First-principles data

Calculations on Fe4Co3PtNi2 [P4mm] with PBEsol (remark: without LO-TO splitting) yield a highest-frequency Γ mode without LO–TO splitting of 285 cm⁻¹.
Calculations on Hg2ZnO3 [Cmc21] with PBEsol (remark: without LO-TO splitting) yield a highest-frequency Γ mode without LO–TO splitting of 508 cm⁻¹.
Calculations on MgNiSi [P4/nmm] with PET-OMat-S (machine-learned potential) (remark: without LO-TO splitting) yield a highest-frequency Γ mode without LO–TO splitting of 340 cm⁻¹.
Calculations on Rb2VF2Br4 [I4/mmm] with PBEsol (remark: without LO-TO splitting) yield a highest-frequency Γ mode without LO–TO splitting of 672 cm⁻¹.
With PBEsol, we obtain for Cs2HOCl [P21/m] (remark: without LO-TO splitting) a highest-frequency Γ mode without LO–TO splitting of 3648 cm⁻¹.
Calculations on Y3CTe [Cmcm] with PET-MAD-S 1.6 (machine-learned potential) (remark: without LO-TO splitting) yield a highest-frequency Γ mode without LO–TO splitting of 427 cm⁻¹.
With PBEsol, we obtain for Y4CuIn [P21/m] (remark: without LO-TO splitting) a highest-frequency Γ mode without LO–TO splitting of 190 cm⁻¹.
Calculations on In4SnTe5 [I4/mmm] with PBEsol (remark: without LO-TO splitting) yield a highest-frequency Γ mode without LO–TO splitting of 118 cm⁻¹.
With PBEsol, we obtain for PdNiZnIn [F-43m] (remark: without LO-TO splitting) a highest-frequency Γ mode without LO–TO splitting of 192 cm⁻¹.
With PET-OMAD-S (machine-learned potential), we obtain for CaPd2GeSi [I4mm] (remark: without LO-TO splitting) a highest-frequency Γ mode without LO–TO splitting of 338 cm⁻¹.
With PBEsol, we obtain for Sc4RhCu2Ga [R-3m] (remark: without LO-TO splitting) a highest-frequency Γ mode without LO–TO splitting of 249 cm⁻¹.
With PBEsol, we obtain for YZnNiGe2 [I-4m2] (remark: without LO-TO splitting) a highest-frequency Γ mode without LO–TO splitting of 267 cm⁻¹.
Calculations on ScNb2Si2 [P4/mbm] with PBEsol (remark: without LO-TO splitting) yield a highest-frequency Γ mode without LO–TO splitting of 459 cm⁻¹.
With MACE-MPA-0 (machine-learned potential), we obtain for Zr6CN2 [P-31m] (remark: without LO-TO splitting) a highest-frequency Γ mode without LO–TO splitting of 492 cm⁻¹.
Calculations on HgZn2Te3 [P3m1] with PBEsol (remark: without LO-TO splitting) yield a highest-frequency Γ mode without LO–TO splitting of 187 cm⁻¹.
With PBEsol, we obtain for Ti2CuAl3 [P63/mmc] (remark: without LO-TO splitting) a highest-frequency Γ mode without LO–TO splitting of 529 cm⁻¹.